First-principles data

crystal	space group	system	experimental value	method	remark	result
Rh2Co8Ni	C2/m	-	-	DFT-PBEsol	-	total magnetic moment per atom 1.38 Bohr magnetons per atom
monoclinic Mn$_{16}$GaGe	C2/m	-	-	DFT-r2SCAN	-	avg. NN distance at the Ga site (12 neighbors) 2.568 Å
orthorhombic Ta$_{2}$Ni$_{3}$PdAu$_{2}$	Ibam	ordered, space group Ibam, 50% unlike pairs	-	EAM (force field)	-	incompressibility 169 GPa
orthorhombic ZrPtSi	Pnma	-	-	DFT-r2SCAN	-	distance from Pt to its farthest first-shell neighbor 2.563 Å
rhombohedral RbTaCl$_{6}$	R-3m	-	-	DFT-HSE06	doubtful: two programs disagree under PBEsol	unit-cell edge length a 10.00 Å
cubic Ti$_{3}$Ru	Fm-3m	-	-	WC	-	calculated VBM–CBM gap 0.00 eV
C14H16Cu2N8S4	P-1	at 1 GPa	-	MN15	-	calculated VBM–CBM gap 3.43 eV
orthorhombic MoCu	Pnma	-	-	DFT-PBEsol	-	cell volume per atom 13.4 Å³ per atom
CaCu2Ga	R-3m	-	-	WC	-	calculated VBM–CBM gap 0.00 eV
orthorhombic IrTl$_{2}$AsO$_{8}$	Cmmm	-	-	SCAN+rVV10	-	DOS near E$_{F}$ (about ±0.4 eV) 0.179 states/eV per atom; spin polarization around the Fermi energy 26.77 %; maximum atom-resolved spin moment 0.822 μB
LaSc3As4Te4	Pm	-	-	M08-SO	doubtful	calculated lowest direct band-gap energy E$_{dir}$ 2.236 eV
cubic CePt$_{4}$In	F-43m	under biaxial strain of +2% in the (001) plane	-	rev-vdW-DF2	doubtful: the smearing may have much effect on the result	DOS near E$_{F}$ (about ±0.2 eV) 1.144 states/eV per atom
monoclinic Zr$_{4}$PdPt$_{3}$Ge$_{4}$	Pm	-	-	LDA (VWN)	doubtful: the average over energy may be far from the value at the Fermi level itself, and can even change the other way	DOS near E$_{F}$ (about ±0.4 eV) 0.309 states/eV per atom
tetragonal NaCu$_{2}$VS$_{4}$	P-42m	in the NaCu$_{2}$VSe$_{4}$ lattice	-	PBE0	-	calculated lowest direct band-gap energy E$_{dir}$ 2.963 eV
tetragonal Ga$_{5}$AsSb$_{4}$	I-4	under biaxial strain of +0.75% in the (110) plane	unstrained GaAs0.2Sb0.8 (alloy, F-43m): band gap 0.68 eV (polycrystal, 300 K, optical)	DFT-HSE06	-	calculated VBM–CBM gap 0.66 eV
monoclinic Hf$_{4}$Se$_{2}$TeS$_{5}$	Cm	-	-	SCAN+rVV10	-	cell volume per atom 24.3 Å³ per atom